Computed values

We ran N12 on lead on the germanium site (Pb_Ge) in Fe6BGe2 [P-62m, no. 189] (1 of 6 replaced) and found that its D(E) averaged from about 0.4 eV below to about 0.4 eV above EF is 0.805 states/eV per atom, its spin polarization around the Fermi energy is -53.18 %, its net magnetic moment of the simulation cell (spin only) is 37.33 Bohr magnetons and its largest local magnetic moment (spin contribution) is 2.229 Bohr magnetons.
When copper on the palladium site (Cu_Pd) (next to 3 Co and 9 Pd) in NiPdCo2 [P3m1, no. 156] (doped with 25% copper) is calculated with OFR2 (remark: doubtful: the average over energy may be far from the value at the Fermi level itself, and can even change the other way), the D(E) averaged from about 0.4 eV below to about 0.4 eV above EF is 0.994 states/eV per atom.
We ran r2SCAN on a 2D sheet of V2Te3 and found that its D(E) averaged from about 0.4 eV below to about 0.4 eV above EF is 0.550 states/eV per atom.
We ran r2SCAN on a neutral In vacancy in Pt5In [C2/m] (36-atom cell) and found that its D(E) averaged from about 0.4 eV below to about 0.4 eV above EF is 0.956 states/eV per atom.